First-principles data

Calculations on C15H18O5 (P21) with r2SCAN+rVV10 yield an electron density of states mass of 12 m_e, an effective density of conduction states at 300 K of 1e+21 per cm³, a distance to the next conduction band of 0.00 eV, a hole mass of 22 m_e, a hole density of states mass of 17 m_e and an effective density of valence states at 300 K of 1.8e+21 per cm³.